DFT results

Within scalar-relativistic Hartree-Fock, an isolated pair of neutral W and Tl atoms (lowest electronic state found, relative to the separate atoms) (remark: not checked against measurements; lacks spin-orbit coupling, which matters here) is found to have a pair interaction energy at an interatomic distance of 2 Å of 7.009 eV, a pair interaction energy at an interatomic distance of 2.2 Å of 3.007 eV, a pair interaction energy at an interatomic distance of 2.4 Å of 1.132 eV and a pair interaction energy at an interatomic distance of 2.6 Å of 0.313 eV.
Within scalar-relativistic CCSD(T), a pair of neutral Mg and Kr atoms in vacuum (most stable electronic state found, E = 0 for the dissociated atoms) (remark: not checked against measurements) is found to have a pair interaction energy at an interatomic distance of 1.8 Å of 5.777 eV, a pair interaction energy at an interatomic distance of 2 Å of 3.143 eV, a pair interaction energy at an interatomic distance of 2.2 Å of 1.830 eV, a pair interaction energy at an interatomic distance of 2.4 Å of 1.132 eV, a pair interaction energy at an interatomic distance of 2.6 Å of 0.726 eV and a pair interaction energy at an interatomic distance of 2.8 Å of 0.470 eV.
Within scalar-relativistic MP2, an isolated pair of neutral Ar and Fe atoms (lowest electronic state found, relative to the separate atoms) (remark: not checked against measurements) is found to have a pair interaction energy at an interatomic distance of 0.2 Å of 8923.1 eV, a pair interaction energy at an interatomic distance of 0.25 Å of 5584.1 eV, a pair interaction energy at an interatomic distance of 0.3 Å of 3646.6 eV, a pair interaction energy at an interatomic distance of 0.35 Å of 2453.1 eV, a pair interaction energy at an interatomic distance of 0.4 Å of 1702.0 eV and a pair interaction energy at an interatomic distance of 0.45 Å of 1223.2 eV.
an isolated pair of neutral Na and Kr atoms (lowest electronic state found, relative to the separate atoms) was studied in scalar-relativistic LDA (remark: not checked against measurements), where its pair interaction energy at an interatomic distance of 1.8 Å equals 4.407 eV, its pair interaction energy at an interatomic distance of 2 Å equals 2.058 eV, its pair interaction energy at an interatomic distance of 2.2 Å equals 0.952 eV, its pair interaction energy at an interatomic distance of 2.4 Å equals 0.435 eV, its pair interaction energy at an interatomic distance of 2.6 Å equals 0.193 eV and its pair interaction energy at an interatomic distance of 2.8 Å equals 0.076 eV.
an isolated pair of neutral O and Kr atoms (lowest electronic state found, relative to the separate atoms) was studied in scalar-relativistic CCSD(T) (remark: not checked against measurements), where its pair interaction energy at an interatomic distance of 2.8 Å equals 0.053 eV.
Within scalar-relativistic ωB97M-V, a pair of neutral P and Bi atoms in vacuum (most stable electronic state found, E = 0 for the dissociated atoms) (remark: not checked against measurements) is found to have a pair interaction energy at an interatomic distance of 0.3 Å of 7385.3 eV, a pair interaction energy at an interatomic distance of 0.35 Å of 5000.7 eV, a pair interaction energy at an interatomic distance of 0.4 Å of 3495.5 eV, a pair interaction energy at an interatomic distance of 0.45 Å of 2498.1 eV, a pair interaction energy at an interatomic distance of 0.5 Å of 1827.7 eV and a pair interaction energy at an interatomic distance of 0.6 Å of 1044.5 eV.
Within scalar-relativistic Hartree-Fock, a pair of neutral Ni and Rb atoms in vacuum (most stable electronic state found, E = 0 for the dissociated atoms) (remark: not checked against measurements) is found to have a pair interaction energy at an interatomic distance of 0.6 Å of 936.5 eV, a pair interaction energy at an interatomic distance of 0.7 Å of 543.4 eV, a pair interaction energy at an interatomic distance of 0.8 Å of 305.4 eV, a pair interaction energy at an interatomic distance of 0.9 Å of 179.3 eV, a pair interaction energy at an interatomic distance of 1 Å of 110.1 eV and a pair interaction energy at an interatomic distance of 1.1 Å of 70.17 eV.
a pair of neutral Mo and Hf atoms in vacuum (most stable electronic state found, E = 0 for the dissociated atoms) was studied in scalar-relativistic MP2 (remark: not checked against measurements; lacks spin-orbit coupling, which matters here), where its pair interaction energy at an interatomic distance of 1.2 Å equals 71.37 eV and its pair interaction energy at an interatomic distance of 1.3 Å equals 40.73 eV.
Within scalar-relativistic r2SCAN, a pair of neutral S and Hf atoms in vacuum (most stable electronic state found, E = 0 for the dissociated atoms) (remark: not checked against measurements) is found to have a pair interaction energy at an interatomic distance of 0.25 Å of 10672.0 eV, a pair interaction energy at an interatomic distance of 0.3 Å of 6778.1 eV, a pair interaction energy at an interatomic distance of 0.35 Å of 4526.2 eV, a pair interaction energy at an interatomic distance of 0.4 Å of 3138.8 eV, a pair interaction energy at an interatomic distance of 0.45 Å of 2223.4 eV and a pair interaction energy at an interatomic distance of 0.5 Å of 1594.0 eV.
Within scalar-relativistic LDA, a pair of neutral Li and S atoms in vacuum (most stable electronic state found, E = 0 for the dissociated atoms) (remark: not checked against measurements) is found to have a pair interaction energy at an interatomic distance of 1.2 Å of 6.117 eV, a pair interaction energy at an interatomic distance of 1.3 Å of 3.042 eV, a pair interaction energy at an interatomic distance of 1.4 Å of 0.854 eV, a pair interaction energy at an interatomic distance of 1.5 Å of -0.659 eV and a pair interaction energy at an interatomic distance of 1.6 Å of -1.672 eV.
Within scalar-relativistic r2SCAN, a pair of neutral V and Au atoms in vacuum (most stable electronic state found, E = 0 for the dissociated atoms) (remark: not checked against measurements) is found to have a pair interaction energy at an interatomic distance of 0.7 Å of 727.0 eV, a pair interaction energy at an interatomic distance of 0.8 Å of 420.7 eV and a pair interaction energy at an interatomic distance of 0.9 Å of 252.4 eV.
Within scalar-relativistic Hartree-Fock, a pair of neutral Cl and La atoms in vacuum (most stable electronic state found, E = 0 for the dissociated atoms) (remark: not checked against measurements) is found to have a pair interaction energy at an interatomic distance of 1.2 Å of 83.15 eV, a pair interaction energy at an interatomic distance of 1.3 Å of 56.77 eV, a pair interaction energy at an interatomic distance of 1.4 Å of 38.29 eV, a pair interaction energy at an interatomic distance of 1.5 Å of 25.45 eV, a pair interaction energy at an interatomic distance of 1.6 Å of 16.52 eV and a pair interaction energy at an interatomic distance of 1.8 Å of 5.522 eV.
Within scalar-relativistic r2SCAN, an isolated pair of neutral Pd and Cs atoms (lowest electronic state found, relative to the separate atoms) (remark: not checked against measurements) is found to have a pair interaction energy at an interatomic distance of 1.4 Å of 43.69 eV, a pair interaction energy at an interatomic distance of 1.5 Å of 27.24 eV, a pair interaction energy at an interatomic distance of 1.6 Å of 16.56 eV, a pair interaction energy at an interatomic distance of 1.8 Å of 5.073 eV, a pair interaction energy at an interatomic distance of 2 Å of 0.393 eV and a pair interaction energy at an interatomic distance of 2.2 Å of -1.333 eV.
Within scalar-relativistic Hartree-Fock, a pair of neutral Sc and Se atoms in vacuum (most stable electronic state found, E = 0 for the dissociated atoms) (remark: not checked against measurements) is found to have a pair interaction energy at an interatomic distance of 0.25 Å of 7789.2 eV, a pair interaction energy at an interatomic distance of 0.3 Å of 5071.9 eV, a pair interaction energy at an interatomic distance of 0.35 Å of 3500.0 eV, a pair interaction energy at an interatomic distance of 0.4 Å of 2510.2 eV, a pair interaction energy at an interatomic distance of 0.45 Å of 1765.4 eV and a pair interaction energy at an interatomic distance of 0.5 Å of 1266.4 eV.
Within scalar-relativistic CCSD(T), an isolated pair of neutral Na and Mn atoms (lowest electronic state found, relative to the separate atoms) (remark: not checked against measurements) is found to have a pair interaction energy at an interatomic distance of 2 Å of 2.330 eV, a pair interaction energy at an interatomic distance of 2.2 Å of 1.274 eV, a pair interaction energy at an interatomic distance of 2.4 Å of 0.607 eV, a pair interaction energy at an interatomic distance of 2.6 Å of 0.207 eV and a pair interaction energy at an interatomic distance of 2.8 Å of -0.015 eV.
Within scalar-relativistic LDA, an isolated pair of neutral Al and Ru atoms (lowest electronic state found, relative to the separate atoms) (remark: not checked against measurements) is found to have a pair interaction energy at an interatomic distance of 1.8 Å of -2.051 eV and a pair interaction energy at an interatomic distance of 2 Å of -3.442 eV.
Within scalar-relativistic PBE0, a pair of neutral F and V atoms in vacuum (most stable electronic state found, E = 0 for the dissociated atoms) (remark: not checked against measurements) is found to have a pair interaction energy at an interatomic distance of 0.4 Å of 897.1 eV, a pair interaction energy at an interatomic distance of 0.45 Å of 649.3 eV, a pair interaction energy at an interatomic distance of 0.5 Å of 466.5 eV, a pair interaction energy at an interatomic distance of 0.6 Å of 243.9 eV, a pair interaction energy at an interatomic distance of 0.7 Å of 133.9 eV and a pair interaction energy at an interatomic distance of 0.8 Å of 77.44 eV.
Within scalar-relativistic MP2, a pair of neutral F and Hg atoms in vacuum (most stable electronic state found, E = 0 for the dissociated atoms) (remark: not checked against measurements) is found to have a pair interaction energy at an interatomic distance of 0.25 Å of 6960.5 eV, a pair interaction energy at an interatomic distance of 0.3 Å of 4474.4 eV, a pair interaction energy at an interatomic distance of 0.35 Å of 3006.8 eV, a pair interaction energy at an interatomic distance of 0.4 Å of 2103.2 eV, a pair interaction energy at an interatomic distance of 0.45 Å of 1512.4 eV and a pair interaction energy at an interatomic distance of 0.5 Å of 1105.3 eV.
Within scalar-relativistic CCSD(T), a pair of neutral O and Zn atoms in vacuum (most stable electronic state found, E = 0 for the dissociated atoms) (remark: not checked against measurements) is found to have a pair interaction energy at an interatomic distance of 0.9 Å of 51.14 eV, a pair interaction energy at an interatomic distance of 1 Å of 29.76 eV, a pair interaction energy at an interatomic distance of 1.1 Å of 16.44 eV, a pair interaction energy at an interatomic distance of 1.2 Å of 8.308 eV, a pair interaction energy at an interatomic distance of 1.3 Å of 3.497 eV and a pair interaction energy at an interatomic distance of 1.4 Å of 0.777 eV.
an isolated pair of neutral As and Pd atoms (lowest electronic state found, relative to the separate atoms) was studied in scalar-relativistic ωB97M-V (remark: not checked against measurements), where its pair interaction energy at an interatomic distance of 0.7 Å equals 706.1 eV, its pair interaction energy at an interatomic distance of 0.8 Å equals 435.0 eV, its pair interaction energy at an interatomic distance of 0.9 Å equals 273.4 eV, its pair interaction energy at an interatomic distance of 1 Å equals 170.9 eV, its pair interaction energy at an interatomic distance of 1.1 Å equals 104.9 eV and its pair interaction energy at an interatomic distance of 1.2 Å equals 64.30 eV.
an isolated neutral Ni–Ni atom pair (most stable electronic state found, E = 0 for the dissociated atoms) was studied in scalar-relativistic MP2 (remark: not checked against measurements), where its pair interaction energy at an interatomic distance of 0.6 Å equals 626.4 eV, its pair interaction energy at an interatomic distance of 0.7 Å equals 355.1 eV, its pair interaction energy at an interatomic distance of 0.8 Å equals 212.4 eV, its pair interaction energy at an interatomic distance of 0.9 Å equals 126.5 eV, its pair interaction energy at an interatomic distance of 1 Å equals 74.15 eV and its pair interaction energy at an interatomic distance of 1.1 Å equals 43.06 eV.
Within scalar-relativistic MP2, a pair of neutral Rh and Hg atoms in vacuum (most stable electronic state found, E = 0 for the dissociated atoms) (remark: not checked against measurements) is found to have a pair interaction energy at an interatomic distance of 0.4 Å of 8081.2 eV, a pair interaction energy at an interatomic distance of 1 Å of 286.1 eV, a pair interaction energy at an interatomic distance of 1.1 Å of 184.7 eV, a pair interaction energy at an interatomic distance of 1.2 Å of 120.4 eV, a pair interaction energy at an interatomic distance of 1.3 Å of 79.13 eV and a pair interaction energy at an interatomic distance of 1.4 Å of 51.19 eV.
Within scalar-relativistic r2SCAN, a pair of neutral Zn and Cs atoms in vacuum (most stable electronic state found, E = 0 for the dissociated atoms) (remark: not checked against measurements) is found to have a pair interaction energy at an interatomic distance of 3.5 Å of -0.018 eV and a pair interaction energy at an interatomic distance of 3.75 Å of -0.085 eV.
a pair of neutral He and As atoms in vacuum (most stable electronic state found, E = 0 for the dissociated atoms) was studied in scalar-relativistic MP2 (remark: not checked against measurements), where its pair interaction energy at an interatomic distance of 0.07 Å equals 8024.1 eV, its pair interaction energy at an interatomic distance of 0.1 Å equals 4704.6 eV, its pair interaction energy at an interatomic distance of 0.125 Å equals 3282.9 eV, its pair interaction energy at an interatomic distance of 0.15 Å equals 2391.3 eV, its pair interaction energy at an interatomic distance of 0.2 Å equals 1368.5 eV and its pair interaction energy at an interatomic distance of 0.25 Å equals 843.3 eV.
Within scalar-relativistic r2SCAN, an isolated pair of neutral Ti and Rh atoms (lowest electronic state found, relative to the separate atoms) (remark: not checked against measurements; r2SCAN's free Ti atom has a configuration that isn't the lowest in CCSD(T)) is found to have a pair interaction energy at an interatomic distance of 0.9 Å of 172.6 eV, a pair interaction energy at an interatomic distance of 1 Å of 101.5 eV, a pair interaction energy at an interatomic distance of 1.1 Å of 59.35 eV, a pair interaction energy at an interatomic distance of 1.2 Å of 33.60 eV, a pair interaction energy at an interatomic distance of 1.3 Å of 17.66 eV and a pair interaction energy at an interatomic distance of 1.4 Å of 7.822 eV.
Within scalar-relativistic Hartree-Fock, an isolated pair of neutral C and Mn atoms (lowest electronic state found, relative to the separate atoms) (remark: not checked against measurements) is found to have a pair interaction energy at an interatomic distance of 0.1 Å of 10773.2 eV, a pair interaction energy at an interatomic distance of 0.125 Å of 7528.6 eV, a pair interaction energy at an interatomic distance of 0.15 Å of 5507.0 eV, a pair interaction energy at an interatomic distance of 0.2 Å of 3177.1 eV, a pair interaction energy at an interatomic distance of 0.25 Å of 1963.2 eV and a pair interaction energy at an interatomic distance of 0.3 Å of 1287.0 eV.
a pair of neutral P and Ru atoms in vacuum (most stable electronic state found, E = 0 for the dissociated atoms) was studied in scalar-relativistic Hartree-Fock (remark: not checked against measurements), where its pair interaction energy at an interatomic distance of 1.1 Å equals 65.47 eV, its pair interaction energy at an interatomic distance of 1.2 Å equals 41.18 eV, its pair interaction energy at an interatomic distance of 1.3 Å equals 25.89 eV, its pair interaction energy at an interatomic distance of 1.4 Å equals 16.22 eV, its pair interaction energy at an interatomic distance of 1.5 Å equals 10.02 eV and its pair interaction energy at an interatomic distance of 1.6 Å equals 6.146 eV.
an isolated pair of neutral S and Bi atoms (lowest electronic state found, relative to the separate atoms) was studied in scalar-relativistic CCSD(T) (remark: not checked against measurements; lacks spin-orbit coupling, which matters here; less sure, as one determinant describes the pair poorly), where its pair interaction energy at an interatomic distance of 2.2 Å equals -2.787 eV.
a pair of neutral C and Sb atoms in vacuum (most stable electronic state found, E = 0 for the dissociated atoms) was studied in scalar-relativistic ωB97M-V (remark: not checked against measurements), where its pair interaction energy at an interatomic distance of 0.5 Å equals 662.5 eV, its pair interaction energy at an interatomic distance of 0.6 Å equals 376.0 eV, its pair interaction energy at an interatomic distance of 0.7 Å equals 221.9 eV, its pair interaction energy at an interatomic distance of 0.8 Å equals 136.5 eV, its pair interaction energy at an interatomic distance of 0.9 Å equals 86.63 eV and its pair interaction energy at an interatomic distance of 1 Å equals 55.28 eV.
Within scalar-relativistic CCSD(T), an isolated pair of neutral Br and Rb atoms (lowest electronic state found, relative to the separate atoms) (remark: not checked against measurements) is found to have a pair interaction energy at an interatomic distance of 0.6 Å of 1139.8 eV, a pair interaction energy at an interatomic distance of 0.7 Å of 651.6 eV, a pair interaction energy at an interatomic distance of 0.8 Å of 402.9 eV, a pair interaction energy at an interatomic distance of 0.9 Å of 263.8 eV, a pair interaction energy at an interatomic distance of 1 Å of 178.3 eV and a pair interaction energy at an interatomic distance of 1.1 Å of 121.7 eV.
a pair of neutral As and Pb atoms in vacuum (most stable electronic state found, E = 0 for the dissociated atoms) was studied in scalar-relativistic ωB97M-V (remark: not checked against measurements; lacks spin-orbit coupling, which matters here), where its pair interaction energy at an interatomic distance of 1.1 Å equals 144.6 eV, its pair interaction energy at an interatomic distance of 1.2 Å equals 92.09 eV, its pair interaction energy at an interatomic distance of 1.3 Å equals 59.16 eV, its pair interaction energy at an interatomic distance of 1.4 Å equals 37.98 eV, its pair interaction energy at an interatomic distance of 1.5 Å equals 24.08 eV and its pair interaction energy at an interatomic distance of 1.6 Å equals 14.84 eV.
a pair of neutral H and Nb atoms in vacuum (most stable electronic state found, E = 0 for the dissociated atoms) was studied in scalar-relativistic r2SCAN (remark: not checked against measurements), where its pair interaction energy at an interatomic distance of 0.6 Å equals 63.85 eV, its pair interaction energy at an interatomic distance of 0.7 Å equals 37.45 eV, its pair interaction energy at an interatomic distance of 0.8 Å equals 22.28 eV, its pair interaction energy at an interatomic distance of 0.9 Å equals 13.13 eV, its pair interaction energy at an interatomic distance of 1 Å equals 7.370 eV and its pair interaction energy at an interatomic distance of 1.1 Å equals 3.622 eV.